Simulation summary

r²SCAN+rVV10 run on clean Ru(0001) surface, surface Ru atom (bonded to 9 Ru, and to O of the adsorbate; level with the adsorbate-free surface's top heavy atom) beside intact adsorbed butanal, adsorbate coverage of 0.99 per nm² finished: smallest bond length d(Ru–Ru) = 2.58 Å, longest Ru-Ru bond distance = 2.74 Å, Ru–O bond length to the adsorbate = 2.12 Å